crystal & symmetry & case & expt. & method & result \\
\hline
NbRhCu2Ni2 & Imm2 & - & - & MVS & density of states within about 0.2 eV of the Fermi energy 0.671 states/eV per atom \\
C$_2$CuN$_2$Se$_2$ & #12 & at 0.5 gigapascals & - & r2SCAN+D3(BJ) & density of states within about 0.2 eV of the Fermi energy 0.233 states/eV per atom; spin polarisation near the Fermi level -13.44 %; maximum site-projected spin moment 0.231 μB \\
Mn$_2$FeCoC$_4$ & #82 & [001] axis strained uniaxially by -3.6% & - & DFT (LDA) & density of states within about 0.2 eV of the Fermi energy 0.562 states/eV per atom; spin polarisation near the Fermi level -71.85 %; maximum site-projected spin moment 0.537 μB \\
L12-ordered Fe$_3$Pt & - & +0.5% biaxial strain parallel to (111) & unstrained Fe3Pt (ordered fcc, Pm-3m): ordered moment = 2.7 μB (for Fe) & DFT (r2SCAN) & density of states within about 0.2 eV of the Fermi energy 0.799 states/eV per atom; mean Fermi velocity ⟨v$_F$⟩ 3.355 10⁵ m/s; spin polarisation near the Fermi level -72.46 %; maximum site-projected spin moment 3.035 μB; mean in-plane stress σ$_∥$ (positive = tensile) -3.347 GPa \\